First-principles data

The (10-10) surface of CoNi2Cu2 (P-3m1) (8.6 Å film) was studied in HSE06 (remark: doubtful: the cells may be in different spin or electronic states, so their differences needn't come from the stated change), where its magnetic moment equals 0.7 μB per atom.
the Np2Pt2In (100) surface (P4/mbm) (t_film = 7.6 Å) was studied in r²SCAN+SOC, where its magnetic moment equals 1.6 μB per atom.
the Li4IrO4 (110) surface (I4/m) (t_film = 10.1 Å) was studied in r2SCAN (remark: not the ground state; doubtful: two programs disagree under PBEsol), where its magnetic moment equals 0.3 μB per atom.
Ta2Mn3Si (P6_3/mmc) was studied in HSE06, where its magnetic moment equals 0.9 μB per atom.